Calculated properties

We ran r2SCAN on a MgCdHgTe3(010) slab (No. 8) (6.9 Å thin film) and found that its electron affinity is 3.6 eV.
When the (001) surface of MgH2OCl2 (Pnma) (16.9 Å film) is calculated with v2-sregTM, the electron affinity is 3.6 eV.